Computed values

At the r2SCAN+U level, calcium vanadium oxide (CaV₂O₄) (P2₁/c) shows a shear modulus of 101 GPa and a Young's modulus E of 257 GPa. At the r2SCAN meta-GGA level, Pd3PtAl3Si (R3) shows a shear modulus of 73 GPa and a Young's modulus E of 193 GPa. At the DFT (PBEsol) level, the La-Ga compound LaGa₂ (P6/mmm) shows a shear modulus of 57 GPa and a Young's modulus E of 136 GPa. At the r2SCAN+rVV10 level, Gd2SnI2 (P-3m1) shows a shear modulus of 13 GPa and a Young's modulus E of 33 GPa. According to r2SCAN meta-GGA, lithium strontium orthosilicate (P3₁21) has a shear modulus of 62 GPa and a Young's modulus E of 152 GPa. According to r2SCAN meta-GGA, yttrium titanium nitride (Y₂TiN₃) (Immm) has a shear modulus of 141 GPa and a Young's modulus E of 341 GPa. At the r2SCAN+U level, ilmenite-type ZnTiO3 (R-3) shows a shear modulus of 62 GPa and a Young's modulus E of 168 GPa. At the r2SCAN+rVV10 level, scandium zirconium nitride (Sc₂ZrN₃) (Immm) shows a shear modulus of 179 GPa and a Young's modulus E of 429 GPa. According to r2SCAN meta-GGA, Pr2Ga2Ge (Cmcm) has a shear modulus of 52 GPa and a Young's modulus E of 126 GPa. At the r2SCAN+U level, Mg4FeO5 (C2/m) shows a shear modulus of 93 GPa and a Young's modulus E of 233 GPa. According to r2SCAN meta-GGA, Hf₃BN₂ (Cmcm) has a shear modulus of 163.4 GPa and a Young's modulus E of 403 GPa. At the r2SCAN meta-GGA level, rubidium bismuth oxide (Rb₃BiO₄) (R3c) shows a shear modulus of 10 GPa and a Young's modulus E of 26 GPa.